First-principles data

crystal	symmetry	system	theory	remark	result
TaMoCo₃Ni₃	Amm2	titanium substituting for tantalum, 1 in 4	DFT-PBEsol	-	lattice constant a 4.085 angstrom; unit-cell edge length b 5.065 angstrom; unit cell dimension c 8.792 angstrom; average of the 12 shortest interatomic distances from the doping site 2.530 angstrom; relative change in mean atomic volume -0.622 %
CrPt₃Se₈	P2/m	two-dimensional crystal, 1 layer	rev-vdW-DF2	-	magnetic moment 0.21 μ_B/atom
Ca₃Ag₃P₂As	P3	neutral phosphorus vacancy (next to 6 Ag and 3 Ca), 27-atom cell	rSCAN	-	calculated E_gap (HOMO-LUMO) 0.000 eV
GeSi5	Imm2	-	PBE0@PBE	-	calculated smallest valence-to-conduction band gap at the same k-point 2.272 eV
MgYLu	C2	-	revPBE	-	density of states N(E) averaged over approximately E_F ± 0.4 eV 1.278 states/eV per atom
SnPbSeTe	I4̄m2	-	HSE03	doubtful: it includes the strain energy of another functional's geometry	formation energy referenced to the P4/mmm phases of Pb₂SeTe and Sn₂SeTe 3.889 meV atom⁻¹
SnSiGe₂O₈	P1̄	-	DFT-PBEsol	-	atomic volume 9.7 Å³ per atom
TaSiC₂(112̄0)	P3m1	4.8 Å film	DFT-PBEsol	-	average nearest-neighbour interatomic distance 1.903 angstrom; separation of the film's two opposite outermost atomic planes 3.559 angstrom; shortest interatomic contact 1.798 angstrom